{"compound": "hydrogen transfer to the surface (SiH₃CH₃* → SiH₂CH₃* + H*) on Si-terminated C54-TiSi₂(111) with an initial I adatom density of 5.9 nm⁻²", "system": "surface cell area 1.36 nm²", "method": "r2SCAN+rVV10//rev-vdW-DF2", "remark": "not checked against measurements; the surface itself rearranges; the layer has a lower arrangement that the search missed", "reaction energy with each species adsorbed separately [eV]": -0.10}
{"compound": "dissociation of adsorbed CH₃OH to adsorbed CH₃ and OH on the Ir(211) surface with CO preadsorbed at a coverage of 9.1 nm⁻²", "system": "surface cell area 1.09 nm²", "method": "RPBE//rev-vdW-DF2", "remark": "not checked against measurements", "reaction energy with each species adsorbed separately [eV]": 0.67}
{"compound": "CuCl(110) surface", "system": "ligand transfer Cl* + Al(CH3)3 → CH3* + AlCl(CH3)2, which hands CH3 to a top Cu atom (originally bonded to 3 Cl), 1.60 nm² surface cell", "method": "r2SCAN+rVV10", "remark": "not checked against measurements; the product has a lower form; the whole slab distorted, so it may not be the real surface", "energy of the separated products relative to the most strongly bound state found [eV]": 1.60}
{"compound": "reaction N₂H₄* → NH₂NH* + H* on Ru(0001) precovered with 2.9 TMM per nm²", "system": "1.02 nm² cell, tmm: trimethylenemethane", "method": "optB88-vdW//rev-vdW-DF2", "remark": "not checked against measurements", "reaction energy with each species adsorbed separately [eV]": -0.57}
{"compound": "reaction AlH2(dmap)* → AlH(dmap)* + H* on Al-terminated NiAl(100)", "system": "dmap: 1-dimethylamino-2-propoxide", "method": "rev-vdW-DF2", "remark": "this method puts whole depositions too far uphill", "reaction energy with each species adsorbed separately [eV]": 0.15}
{"compound": "hydroxylated rutile-phase SnO₂(110) bearing 4.7 terminal and 4.7 bridging OH groups per nm²", "system": "reaction O-H* + GaCl3 → O-GaCl2* + HCl (first ligand exchange), 1.29 nm² surface cell", "method": "HSE06-D3(BJ)//r2SCAN+rVV10", "remark": "not checked against measurements; sensitive to the slab's thickness", "net reaction energy including product desorption, from separated reactants to separated products [eV]": -0.52, "E_rxn at the most stable site found (separated products vs. separated reactants) [eV]": -0.89, "E_rxn with the gaseous product still adsorbed, relative to the separated reactants [eV]": -0.95, "energy of desorption of the gaseous product [eV]": 0.43}
{"compound": "hydroxylated m-HfO₂(-111) surface with 2.3 nm⁻² terminal and 2.3 nm⁻² bridging OH", "system": "reaction O-SiH3* + H2O → O-SiH2(OH)* + H2 (co-reactant's ligand exchange; following O-H* + SiH3(NiPr2) → O-SiH3* + HNiPr2; the grafted Si is bonded to two O of the surface), 1.31 nm² supercell", "method": "RPBE//r2SCAN+rVV10", "remark": "not checked against measurements; a state may be no true minimum", "net energy change for adsorption plus surface reaction, starting from separated reactants and excluding product desorption [eV]": -1.25, "volatile by-product desorption energy [eV]": -0.06}
{"compound": "*SiHI₃ → *SiI₃ + *H on Mo₅Si₃(110) (Si-terminated)", "method": "rev-vdW-DF2", "remark": "not checked against measurements", "reaction energy with each species adsorbed separately [eV]": -1.62}
{"compound": "non-crystalline SrTiO₃", "system": "reaction Ti-O + NH3 → Ti-NH2 + H-O of one molecule with one Ti-O bond, at a representative 1.78 Å Ti–O bond, attacked Ti coordinated by 4 O, leaving O by 1 Ti and 3 Sr at 99°, 108° and 133° to the bond", "method": "rev-vdW-DF2 on r2SCAN+rVV10 geometries", "remark": "the same calculation in r2SCAN+rVV10 missed its lab check on reaction energies; a learned potential made the glass; other bonds change too; the search is unsure in glasses with a metal; the attacked bond doesn't fully break", "reaction energy relative to the gas-phase molecule and the pristine glass (negative = exothermic) [eV]": 1.67}
{"compound": "surface reaction Al(C₂H₅)₂Br* → Al(C₂H₅)Br* + C₂H₅* over Al-terminated D0_23-ZrAl₃(110)", "method": "optB88-vdW//rev-vdW-DF2", "remark": "this method puts whole depositions too far uphill", "reaction energy with each species adsorbed separately [eV]": -0.08}
{"compound": "diamond(001) (2×1), H-covered apart from the site", "system": "reaction CH3* + H* → CH4(g) (recombinative desorption) at the two atoms of one dimer (C-CH3 and C-H), 1.01 nm² surface cell", "method": "RPBE//r2SCAN+rVV10", "remark": "not checked against measurements", "E_rxn to fully separated products [eV]": 2.15, "surface reaction energy excluding product desorption [eV]": 2.21, "energy of desorption of the gaseous product [eV]": -0.06}
{"compound": "amorphous SiO₂ with one OH group per six Si atoms (Si₃₆O₇₅H₆ model)", "system": "reaction Si-O + H2S → Si-SH + H-O of one molecule with one Si-O bond, at a typical Si–O–Si linkage of 150°, breaking bond 1.61 Å, target Si bonded to 4 O, leaving O to 2 Si", "method": "rev-vdW-DF2 on r2SCAN+rVV10 geometries", "remark": "the same calculation in r2SCAN+rVV10 missed its lab check on reaction energies; the glass is a bond-switching model", "reaction energy relative to the gas-phase molecule and the pristine glass (negative = exothermic) [eV]": 1.57}
{"compound": "surface reaction SiH₃Cl* ⟶ SiH₃* + Cl* over Si-terminated MnP-type RhSi (011) (b < a < c) bearing 12.6 Si per nm² of precoverage", "system": "surface cell area 1.58 nm²", "method": "r2SCAN+rVV10//rev-vdW-DF2", "remark": "not checked against measurements; the surface itself rearranges; the search may have missed a lower arrangement of the layer", "reaction energy with each species adsorbed separately [eV]": -0.88}
{"compound": "the reaction Ru(CH3CH(CH2)CH3)Cl(CO)3* → Ru(CH3C(CH2)CH3)Cl(CO)3* + H* on Al/Ru-terminated RuAl(110)", "method": "rev-vdW-DF2", "remark": "this method puts whole depositions too far uphill; a ligand is bound by another atom than usual", "reaction energy with each species adsorbed separately [eV]": -0.53}
{"compound": "the reaction Si3H8* → SiH3SiHSiH3* + H* on Mo/Si-terminated tetragonal MoSi2(110)", "method": "RPBE//rev-vdW-DF2", "remark": "not checked against measurements; an adsorbate has partly split", "reaction energy with each species adsorbed separately [eV]": -0.06}
{"compound": "AlI₃* + NiCl₂* → AlClI₃* + NiCl* on Ni₂Al₃(10-11) (Al termination)", "method": "r2SCAN+rVV10//rev-vdW-DF2", "remark": "this method puts whole depositions too far uphill; an adsorbate has partly split", "reaction energy with each species adsorbed separately [eV]": 0.47}